Task: estimate the r²SCAN result for LaPd2Cu (I4/mmm).
Answer: E_form -0.5 eV per atom

Task: estimate the the study of a defect in DD-RSH-CAM (with r²SCAN+rVV10's lattice and size correction) result for Ag vacancy in Ag2HgGeTeS3 (Cm).
Answer: defect acceptor level above the VBM (DD-RSH-CAM) 0.10 eV and DD-RSH-CAM depth of the defect's deepest level from the nearer band edge 0.10 eV